Simulation summary

La,F-codoped t-Hf₀.₅Zr₀.₅O₂ (P42/nmc) with 12.5% La on the cation sublattice and 6.25% F on the anion sublattice (σ = 0, single SQS configuration, Hf₁₄Zr₁₄La₄O₆₀F₄) was studied in r²SCAN+rVV10 (remark: the tetragonal cell is distorted, and is tetragonal only on average), where its mean Z* of La equals 4.21 e, its mean Z* of Hf equals 5.21 e, its mean Z* of Zr equals 5.30 e, its mean Z* of O equals -2.63 e and its mean Z* of F equals -1.56 e.
Within r²SCAN+rVV10, the reaction NH2(surface) + HBr(g) → Br(surface) + NH3(g) on GaN(10-10), with one NH2 on each top Ga and one H on each top N, after replacing 6.1 NH2 per nm² by Br (0.99 nm² cell) (remark: not checked against measurements) is found to have a mean ΔE_rxn from zero up to this coverage of -0.88 eV and an incremental reaction energy, averaged from 4.1 per nm² up to this coverage of -0.49 eV.
Within DFT-HSE06, an interstitially incorporated N₂ molecule in amorphous indium-zinc oxide (In:Zn molar ratio of 5:1) (mean over sites beside voids) (remark: a learned potential made the glass; not checked against measurements; a lower hop is often missed; one hop doesn't show how mobile it is) is found to have a lowest single-jump migration energy Em of N₂ (charge 0) of 1.76 eV.
Within rev-vdW-DF2, the reaction HfCp2(NH)* → HfCp(NH)* + (Cp)* on Hf/N-terminated HfN(100) (remark: this method puts whole depositions too far uphill; an adsorbate's ring lies on the surface, and has nearly left its metal) is found to have a reaction energy at infinite separation of the adsorbed species of -0.21 eV.